When CSi5N8 (space group I-4) (-0.5% uniaxial strain along [001]) is calculated with PBEsol, the average volume per atom is 8.9 Å³ per atom.
We ran PBE on TaBiBa2S6 (space group Fm-3m) (at 4 GPa) and found that its average volume per atom is 25.9 Å³ per atom.